Calculated properties

Calculations on MgS (P3m1) with LDA (remark: doubtful: it includes the strain energy of another functional's geometry) yield a formation enthalpy of -1.53 eV per atom. In the lab, MgS (Fm-3m) shows a formation enthalpy of -333 kJ/mol.

With RPA@r2SCAN, we obtain for GaB₂P₂Sb (P3m1) a formation enthalpy of -0.06 eV per atom.

Calculations on AlGaSe₃ (Pmm2) with PET-OMAD-S (machine-learned potential) yield a formation enthalpy of -0.67 eV per atom.

Calculations on VNbO₅ (P4/nmm) with r2SCAN+D3(BJ) yield a formation enthalpy of -2.59 eV per atom.

With MACE-MPA-0 (machine-learned potential), we obtain for Ta₂Au₂C (R3̄m) a formation enthalpy of -0.37 eV per atom.

Calculations on Ba2CdO3 (Pnma) with BLYP yield a formation enthalpy of -2.40 eV per atom.

With r²SCAN, we obtain for Fe₇Ge (I4/mmm) a formation enthalpy of 0.01 eV per atom.

With RPA@PBEsol, we obtain for CoPtAs (F4̄3m) (remark: doubtful: it includes the strain energy of another functional's geometry) a formation enthalpy of -0.06 eV per atom.